Computed values

Formula, Space group, Case, Method, Result
Co₄Th₄Na, Pmmn, -, r2SCAN+rVV10, formation energy -0.09 eV/atom
ScRbTe₂, R3̄m, start: r²SCAN, GW (G0W0 from r2SCAN), calculated VBM–CBM gap 2.16 eV